compound, space group, theory, remark, excess enthalpy over a mechanical mixture of Fm-3m PbTe and Fm-3m SnTe [meV per atom]
Sn3PbTe4, Pm-3m, r2SCAN, doubtful: it includes the strain energy of another functional's geometry, 5.786